In the lab, unstrained KCl (NaCl structure, Fm-3m) shows a band gap of 8.48 eV.
Q: What does WC give for potassium chloride (cell parameters taken from TlCl)?
A: The computed VBM–CBM gap is 5.07 eV.

Q: What does PBEsol give for NaSrZnBi [Imm2]?
A: The average volume per atom is 28.6 Å³/atom.

Q: What does PET-OMAD-S (machine-learned potential) give for AlB2N3 [Imm2] (2 GPa)?
A: The average volume per atom is 7.2 Å³/atom.

When ZnSe (F-43m) is measured, the band gap is 2.69 eV (bulk, UV-Vis absorption).
Q: What does HSE06 give for zinc selenide [P4_2/mnm]?
A: The computed lowest direct bandgap is 2.558 eV.